Computed values

According to PBEsol+DMFT, CoGeSTe [Cm] (at the lattice parameters of SnGeSTe) has a calculated Eg of 0.00 eV. At the HSE06 level, CuAu-ordered GaAlN2 [P-4m2] (under 3 GPa) shows a calculated Eg of 4.29 eV. At the HSE06 level, ditungsten nitride [P6_3/mmc] shows a calculated Eg of 0.00 eV. According to HSEsol, BaCaBi2O4I2 [Amm2] (+3% biaxial strain in the (001) plane) has a calculated Eg of 3.61 eV. At the PBEsol level, InGa4As2P3 [R3m] shows a calculated Eg of 0.67 eV. At the HSE06 level, HfSeTe [P3m1] (at 4.5 GPa) shows a calculated Eg of 0.00 eV. According to PBEsol+DMFT, rhombohedral perovskite LaCuO3 (-1% isotropic strain within the (10-10) plane) has a calculated Eg of 0.00 eV. According to MS2, ZrPdAuSn [F-43m] (on the lattice of ZrPdCuSn) has a calculated Eg of 0.00 eV.